## Mo2IrRh (Pmm2), neutral Mo vacancy (site 2 of 2), 32-atom cell
vdW-DF-C09 results
density of states within about 0.4 eV of the Fermi energy: 0.849 states/eV per atom

## Gd3YO6 (R-3, #148)
HISS results
calculated largest spacing between adjacent energy levels near the Fermi level: 6.197 eV
calculated HOMO-LUMO energy gap ΔE_HL: 6.197 eV
maximum atom-resolved spin moment: 6.918 μB

## TiRh2Al3 (P4/mmm), (110) surface, 8.3 Å film
r2SCAN results
vacuum work function: 4.5 eV

## Zr3MoRu2Si3 (Cm), Ta substituting for Zr (site 1 of 2), 1 in 9
WC results
density of states within about 0.4 eV of the Fermi energy: 0.398 states/eV per atom

## monoclinic Nb6C5 (C2/m)
r2SCAN+SOC results
density of states within about 0.4 eV of the Fermi energy: 0.339 states/eV per atom

## V4InC2Sb (P-6m2, #187)
PBEsol results
cell volume per atom: 13 Å^3/atom

## Ti2MoSb (P4/mmm, #123), Ta replacing Ti (TaTi), 1 out of 16
SevenNet-l3i5 (machine-learned potential) results
substitution energy: 0.6 eV

## YPt5Pd2 (Pbam, #55), Li replacing Pd (LiPd), 1 out of 8
PBEsol results
density of states within about 0.4 eV of the Fermi energy: 0.949 states/eV per atom

## LaYAuZn (P4mm, #99), neutral Au-on-Y antisite defect (AuY), calculated in a cell of 32 atoms
r2SCAN+SOC results
density of states within about 0.4 eV of the Fermi energy: 0.767 states/eV per atom

## SrSnP2O8 (P-3, #147), neutral interstitial H atom (H_i), calculated in a cell of 36 atoms
optB86b-vdW results
calculated largest spacing between adjacent energy levels near the Fermi level: 2.510 eV
calculated HOMO-LUMO energy gap ΔE_HL: 0.169 eV
experiment: undoped SrSnP2O8 (phase not stated): optical gap 3.76 eV (UV absorption edge, UV-Vis absorption)

## MoRh2 (001) surface (Pnma, #62), 16.4 Å thick film
BEEF-vdW results
remark: doubtful: it includes the strain energy of another functional's geometry
surface energy per unit area: 2.8 J m⁻²

## Ag2GeSbS4 (110) surface (Pmn21, #31), 10.3 Å thick film
HSE06 results
calculated smallest direct gap: 2.394 eV

## Ge3Sb2SeTe5 (P1, #1), Sn replacing Ge (SnGe) (site 2 of 3), 1 out of 9
BEEF-vdW results
remark: doubtful
density of states within about 0.4 eV of the Fermi energy: 0.269 states/eV per atom

## RbAgO2 (100) surface (Cmcm, #63), 9.3 Å thick film
PBEsol results
electron affinity: 3.1 eV

## Sc4Pd2AuIn (11-20) surface (R-3m, #166), 9.5 Å thick film
r2SCAN results
vacuum work function: 3.7 eV

## Mg2Pd4Sn3 (C2/m, #12)
SevenNet-l3i5 (machine-learned potential) results
G_VRH: 17.42 GPa
isotropic Young's modulus in the Voigt–Reuss–Hill (VRH) scheme: 49.40 GPa
Hill-averaged Poisson ratio: 0.418
speed of sound (longitudinal, polycrystalline): 3.898 km/s
isotropic aggregate V_S: 1.466 km/s
Debye temperature from elastic wave velocities: 185.9 K

## MgCd5S6 (P3m1, #156), neutral Cd vacancy (VCd) (site 3 of 5), calculated in a cell of 48 atoms
r2SCAN results
remark: doubtful: the moment doesn't fit the electron count, so bands are partly filled on this k-mesh
calculated largest spacing between adjacent energy levels near the Fermi level: 1.636 eV
calculated HOMO-LUMO energy gap ΔE_HL: 0.000 eV

## ordered InAs0.875Sb0.125 (P-4m2, #115), neutral As-on-In antisite defect (AsIn) (next to 3 As and 1 Sb), calculated in a cell of 32 atoms
PBE0 results
calculated largest spacing between adjacent energy levels near the Fermi level: 1.253 eV
calculated HOMO-LUMO energy gap ΔE_HL: 1.253 eV

## Cs2ScAgF6 (Fm-3m, #225), neutral Ag vacancy (VAg), calculated in a cell of 40 atoms
r2SCAN results
total magnetization of the cell: 1 μB
maximum atom-resolved spin moment: 0.243 μB

## Ti3SiO8 (P2/m), Bi substituting for Si, 1 in 4
DD-RSH-CAM results
remark: doubtful
calculated largest spacing between adjacent energy levels near the Fermi level: 1.638 eV

## TaCo2Al (Fm-3m, #225), Ru replacing Co (RuCo), 1 out of 16
LDA results
density of states within about 0.4 eV of the Fermi energy: 0.795 states/eV per atom
spin polarisation in the vicinity of the Fermi level: -5.18 %
total magnetization of the cell: 9.869 μB
maximum atom-resolved spin moment: 0.923 μB

## PdGa4Al (I4/mcm, #140)
rVV10 results
elastic stiffness coefficient c33: 159.6 GPa
elastic stiffness coefficient c44: 31.53 GPa
Hill-averaged Poisson ratio: 0.277

## CrMn2Ni (Fm-3m, #225)
PBEsol results
remark: doubtful
elastic stiffness coefficient c12: 170.8 GPa
elastic stiffness coefficient c44: 121.1 GPa
maximum atom-resolved spin moment: 2.388 μB
Hill-averaged Poisson ratio: 0.362

## B2PSb (R3m), (11-20) surface, 3.5 Å film
HSE06 results
electron affinity: 3.9 eV

## Zn6S3Se2Te (Cm, #8), neutral Te-on-Se antisite defect (TeSe) (site 1 of 2), 36-atom host supercell, chemical potentials taken from the elemental phases
HSE06 results
E_form: 0.8 eV

## TiW5Al2 (P-4m2, #115)
HSE12s results
calculated band-gap energy: 0.0 eV

## CuInCl4 (I-4)
PET-OMAD-S (machine-learned potential) results
remark: doubtful: it relaxed to a cell whose proportions differ from the given one's by over 8%
heat of formation: -0.9 eV per atom

## Y2NiF8 (110) surface (C2/m, #12), 16.5 Å thick film
LDA results
ionization potential: 5.8 eV

## MnRhP (P31m), Cu substituting for Rh, 1 in 9
PBEsol+DMFT results
largest long-lived d-shell local moment in the paramagnetic state: 3.077 μB
largest instantaneous d-electron local moment: 3.330 μB

## CoCu (P3m1)
r2SCAN results
density of states within about 0.4 eV of the Fermi energy: 0.562 states/eV per atom
spin polarisation in the vicinity of the Fermi level: -51.44 %
maximum atom-resolved spin moment: 1.933 μB

## Mg19Sn2In3 (P1, #1), near pair
TM results
density of states within about 0.4 eV of the Fermi energy: 0.430 states/eV per atom

## NaIn2I3 (001) surface (Immm, #71), 7.2 Å thick film
GW (G0W0 from PBEsol) results
calculated smallest direct gap: 3.324 eV